amorphous Ga-Zn-O with Ga:Zn = 1:5, O atom (bonded to 4 Zn; 3.81 Å from the defect) at interstitial H (charge -1; as a hydroxyl; nearest metals Zn at 2.3 Å, Zn at 2.5 Å, Zn at 2.8 Å, Zn at 3.0 Å and Zn at 3.4 Å); LAK on r2SCAN geometries (remark: such values missed their lab check; a learned potential made the glass; metals trap two of the electrons, and in HSE06 such forms are almost never as stable as charge +1; includes a lasting rearrangement of the glass); quadrupole coupling C_Q of ¹⁷O 4.79 MHz